Simulation summary

crystal, symmetry, method, result
Ag1 Bi1 Ca2, #123, r²SCAN+rVV10, Ag 4d orbital occupancy per atom 9.9; occupied Ag 4d band centre relative to E_F -4.64 eV; Bi 6s orbital occupancy per atom 1.9; occupied Bi 6s band centre relative to E_F -10.77 eV; Bi 6p orbital occupancy per atom 4.7; occupied Bi 6p band centre relative to E_F -2.14 eV
Ga2 Mg1 Sc3, #164, DFT (r2SCAN), Sc 3d orbital occupancy per atom 2.0; occupied Sc 3d band centre relative to E_F -1.55 eV; Ga 4s orbital occupancy per atom 1.3; occupied Ga 4s band centre relative to E_F -6.61 eV; Ga 4p orbital occupancy per atom 2.8; occupied Ga 4p band centre relative to E_F -2.32 eV
As3 K1 Zn4, #166, DFT (r2SCAN), As 4p orbital occupancy per atom 4.7; centroid of the occupied As 4p PDOS (E_VBM = 0) -2.92 eV
BaSrSn, Pnma, DFT (r2SCAN), Ba 5p orbital occupancy per atom 6.0; centroid of the occupied Ba 5p PDOS (E_VBM = 0) -14.01 eV; Sn 5s orbital occupancy per atom 1.7; centroid of the occupied Sn 5s PDOS (E_VBM = 0) -6.46 eV; Sn 5p orbital occupancy per atom 4.4; centroid of the occupied Sn 5p PDOS (E_VBM = 0) -1.07 eV
NiCu4Au2, I4/mmm, DFT (r2SCAN), Ni 3d orbital occupancy per atom 9.0; occupied Ni 3d band centre relative to E_F -1.26 eV; Cu 3d orbital occupancy per atom 9.8; occupied Cu 3d band centre relative to E_F -2.63 eV; Au 5d orbital occupancy per atom 9.7; occupied Au 5d band centre relative to E_F -4.94 eV
Ba3 O9 Pt2 Y1, #164, DFT (r2SCAN), Ba 5p orbital occupancy per atom 5.9; occupied Ba 5p band centre relative to E_F -11.25 eV; Y 4d orbital occupancy per atom 1.4; occupied Y 4d band centre relative to E_F -3.55 eV; Pt 5d orbital occupancy per atom 7.4; occupied Pt 5d band centre relative to E_F -4.36 eV
BaCuSnP, P4/nmm, r²SCAN+rVV10, Sn 5p orbital occupancy per atom 2.9; occupied Sn 5p band centre relative to E_F -2.44 eV; P 3p orbital occupancy per atom 4.5; occupied P 3p band centre relative to E_F -2.91 eV
Hf1 Zn6 Zr1, #187, DFT (r2SCAN), Hf 5d orbital occupancy per atom 4.1; occupied Hf 5d band centre relative to E_F -2.12 eV; Zr 4d orbital occupancy per atom 4.0; occupied Zr 4d band centre relative to E_F -1.98 eV; Zn 3d orbital occupancy per atom 9.9; occupied Zn 3d band centre relative to E_F -7.54 eV
Ag1 Cu2 F6, #14, r²SCAN+U, Ag 4d orbital occupancy per atom 9.3; centroid of the occupied Ag 4d PDOS (E_VBM = 0) -2.20 eV; Cu 3d orbital occupancy per atom 9.1; centroid of the occupied Cu 3d PDOS (E_VBM = 0) -3.01 eV; F 2p orbital occupancy per atom 5.7; centroid of the occupied F 2p PDOS (E_VBM = 0) -3.31 eV
Ce1 Te6 Y1, #38, r²SCAN+rVV10, Te 5p orbital occupancy per atom 4.2; occupied Te 5p band centre relative to E_F -2.78 eV
Al1 Au1 Cu1 Zn1, #216, DFT (r2SCAN), Cu 3d orbital occupancy per atom 9.8; occupied Cu 3d band centre relative to E_F -3.75 eV; Au 5d orbital occupancy per atom 9.6; occupied Au 5d band centre relative to E_F -6.20 eV; Zn 3d orbital occupancy per atom 10; occupied Zn 3d band centre relative to E_F -8.23 eV
Hf1 Mo1 Rh1 Ti1, #99, DFT (r2SCAN), Rh 4d orbital occupancy per atom 8.3; occupied Rh 4d band centre relative to E_F -3.05 eV
C12H12N2O8U, P-1, r²SCAN+rVV10, U 5f orbital occupancy per atom 2.6; centroid of the occupied U 5f PDOS (E_VBM = 0) -1.58 eV; C 2p orbital occupancy per atom 2.6; centroid of the occupied C 2p PDOS (E_VBM = 0) -4.43 eV; O 2p orbital occupancy per atom 4.6; centroid of the occupied O 2p PDOS (E_VBM = 0) -2.65 eV
Bi1 Ca1 O6 Ta1, #163, DFT (r2SCAN), Bi 6s orbital occupancy per atom 1.0; centroid of the occupied Bi 6s PDOS (E_VBM = 0) -8.32 eV; Bi 6p orbital occupancy per atom 1.0; centroid of the occupied Bi 6p PDOS (E_VBM = 0) -3.80 eV; Ta 5d orbital occupancy per atom 2.3; centroid of the occupied Ta 5d PDOS (E_VBM = 0) -3.14 eV
Ga3 Ni1 Y2, #8, DFT (r2SCAN), Y 4d orbital occupancy per atom 2.1; occupied Y 4d band centre relative to E_F -2.32 eV; Ni 3d orbital occupancy per atom 8.8; occupied Ni 3d band centre relative to E_F -1.69 eV; Ga 4s orbital occupancy per atom 1.1; occupied Ga 4s band centre relative to E_F -6.67 eV
In1 Se1 Y3, #62, r²SCAN+rVV10, Y 4d orbital occupancy per atom 2.1; occupied Y 4d band centre relative to E_F -2.03 eV; In 5s orbital occupancy per atom 1.2; occupied In 5s band centre relative to E_F -5.57 eV; In 5p orbital occupancy per atom 2.6; occupied In 5p band centre relative to E_F -1.57 eV
Ba1 Mg2 Sr1, #8, DFT (r2SCAN), Ba 5p orbital occupancy per atom 6.0; occupied Ba 5p band centre relative to E_F -14.32 eV
NdNi2Sn2, I4/mmm, DFT (r2SCAN), Sn 5p orbital occupancy per atom 3.0; occupied Sn 5p band centre relative to E_F -2.99 eV
P1 Sb1 Y3, #62, r²SCAN+rVV10, Y 4d orbital occupancy per atom 2.1; occupied Y 4d band centre relative to E_F -2.18 eV; Sb 5s orbital occupancy per atom 1.5; occupied Sb 5s band centre relative to E_F -9.76 eV; Sb 5p orbital occupancy per atom 3.8; occupied Sb 5p band centre relative to E_F -3.00 eV
C12H14O4Zn, Cc, r²SCAN+rVV10, Zn 3d orbital occupancy per atom 9.9; centroid of the occupied Zn 3d PDOS (E_VBM = 0) -4.19 eV; H 1s orbital occupancy per atom 0.8; centroid of the occupied H 1s PDOS (E_VBM = 0) -4.19 eV; C 2p orbital occupancy per atom 2.8; centroid of the occupied C 2p PDOS (E_VBM = 0) -3.87 eV
Rb2SiO3, P21/c, DFT (r2SCAN), Rb 4p orbital occupancy per atom 6.0; centroid of the occupied Rb 4p PDOS (E_VBM = 0) -9.45 eV; Si 3p orbital occupancy per atom 1.0; centroid of the occupied Si 3p PDOS (E_VBM = 0) -3.72 eV; O 2p orbital occupancy per atom 5.2; centroid of the occupied O 2p PDOS (E_VBM = 0) -1.88 eV
Cu2 Ga2 Zn7, #12, DFT (r2SCAN), Ga 4p orbital occupancy per atom 3.2; occupied Ga 4p band centre relative to E_F -4.30 eV
Mo2 O12 P3, #1, r²SCAN+U, Mo 4d orbital occupancy per atom 3.6; centroid of the occupied Mo 4d PDOS (E_VBM = 0) -4.72 eV; P 3p orbital occupancy per atom 1.0; centroid of the occupied P 3p PDOS (E_VBM = 0) -6.57 eV; O 2p orbital occupancy per atom 5.0; centroid of the occupied O 2p PDOS (E_VBM = 0) -4.37 eV
Mo1 Nb1 O6 Sr2, #14, r²SCAN+U, Nb 4d orbital occupancy per atom 2.6; centroid of the occupied Nb 4d PDOS (E_VBM = 0) -5.38 eV; Mo 4d orbital occupancy per atom 4.1; centroid of the occupied Mo 4d PDOS (E_VBM = 0) -3.24 eV; O 2p orbital occupancy per atom 5.1; centroid of the occupied O 2p PDOS (E_VBM = 0) -3.96 eV